Calculated properties

formula & symmetry & functional & calculated density [g/cm^3] & atomization energy per atom [eV/atom] & DOS at the Fermi level [per eV per atom] \\
\hline
Ir3LaB2 & P6/mmm, no. 191 & r2SCAN+rVV10 & 14.82 & 7.31 & 0.306 \\